DFT results

* 4Hb-TaS₂, +1.5% (0001) biaxial strain: HSE06+D3(BJ) (remark: doubtful: the cells may be in different spin or electronic states, so their differences needn't come from the stated change) DOS near EF (about ±0.4 eV) 0.423 states/eV per atom
* ZrMoSi in #62, +1% (100) biaxial strain: GAM DOS near EF (about ±0.4 eV) 0.482 states/eV per atom, energy difference ΔE with respect to the unstrained lattice 3.421 meV atom⁻¹, average in-plane normal stress (+ tensile, − compressive) 3.942 GPa
* Y₉Al₃SO₂ in #164, uniaxial strain ε = +1.5% along [0001]: r2SCAN DOS near EF (about ±0.4 eV) 0.627 states/eV per atom, energy difference ΔE with respect to the unstrained lattice 1.703 meV atom⁻¹, stress along the uniaxial loading direction (positive for tension) 1.483 GPa
* Sn₃Hf₃C₄Ge₂ in #156, at a pressure of 1 GPa: mBEEF DOS near EF (about ±0.4 eV) 0.323 states/eV per atom
* Ti4CoNiAl5 in Pm, -1% biaxial strain in the (010) plane: HSE06 DOS near EF (about ±0.4 eV) 0.386 states/eV per atom, energy difference ΔE with respect to the unstrained lattice 2.768 meV atom⁻¹, average in-plane normal stress (+ tensile, − compressive) -2.284 GPa
* TaSi₅C₆ in #115: r2SCAN DOS near EF (about ±0.4 eV) 0.197 states/eV per atom, VRH shear modulus G 136.3 GPa, aggregate Young's modulus Y (VRH) 338.9 GPa, elastic stiffness constant C11 472.1 GPa, elastic stiffness constant C12 34.18 GPa, elastic stiffness constant C13 146.3 GPa
* TiCr₂NbO₈ in #21, at a pressure of 1.5 GPa: r2SCAN DOS near EF (about ±0.4 eV) 0.182 states/eV per atom, spin polarization near the Fermi level 100 %, highest spin magnetic moment among all atomic sites 2.479 Bohr magnetons
* ScPtCo₂ in #123, parallel spins: r2SCAN (remark: doubtful: it relaxed to a cell whose proportions differ from the given one's by over 8%) DOS near EF (about ±0.4 eV) 0.507 states/eV per atom, spin polarization near the Fermi level -72.98 %, highest spin magnetic moment among all atomic sites 1.696 Bohr magnetons
* Y₃MoS₆ in #148: r2SCAN (remark: not the ground state; doubtful: a missing or small moment may come from starting with too little spin, or none) DOS near EF (about ±0.4 eV) 0.618 states/eV per atom, highest spin magnetic moment among all atomic sites 0.000 Bohr magnetons
* Mg3WPd12 in P4/mmm, at 3 GPa: PBEsol DOS near EF (about ±0.4 eV) 0.714 states/eV per atom
* TiNbSb in #62: r²SCAN+rVV10 DOS near EF (about ±0.4 eV) 0.553 states/eV per atom
* KHf3O2 in Immm: r²SCAN+D3(BJ) DOS near EF (about ±0.4 eV) 0.488 states/eV per atom
* Au₈AgPb₂ in #12: OFR2 DOS near EF (about ±0.4 eV) 0.324 states/eV per atom
* Rb₂MnFeC₆N₆ in #225, uniaxial strain ε = -0.5% along [111]: r2SCAN DOS near EF (about ±0.4 eV) 0.257 states/eV per atom, spin polarization near the Fermi level -99.98 %, highest spin magnetic moment among all atomic sites 1.006 Bohr magnetons, energy difference ΔE with respect to the unstrained lattice 0.024 meV atom⁻¹, stress along the uniaxial loading direction (positive for tension) -0.079 GPa
* Ba₃V₂O₇ in #139, magnetic moments reversed on every other (100) plane: r2SCAN DOS near EF (about ±0.4 eV) 0.321 states/eV per atom, highest spin magnetic moment among all atomic sites 1.040 Bohr magnetons, ΔE with respect to the FM-initialized state 1.13 meV per V atom
* ZrRhGa in #62: r²SCAN+SOC DOS near EF (about ±0.4 eV) 0.531 states/eV per atom, energy relative to the P6̄2m phase 24.96 meV atom⁻¹